HfZr₃N₄ (space group R3̄m), dilute Ti solute by r²SCAN → titanium heat of solution -2.59 eV, E_sol(Ti) at the solubility limit 0.10 eV, change in supercell volume due to one Ti atom -3.4 Å^3